Calculations on Hf2ZrSe4Te2 in Cm with HSE06+D3(BJ) yield a calculated E_g of 0.4 eV.

With PBEsol+D3(BJ), we obtain for C14H4Te12 in P-1 a calculated E_g^dir of 0.475 eV.